* Zr3Ti2Ag [P4/mmm], (110) surface, 6.5 Å film: r2SCAN+SOC vacuum work function 3.84 eV
* θ-Al2Cu [I4/mcm], neutral aluminum antisite on the copper site (Al_Cu), 24-atom supercell, Al-rich conditions: LAK (remark: doubtful: it includes the strain energy of another functional's geometry) defect formation energy 0.54 eV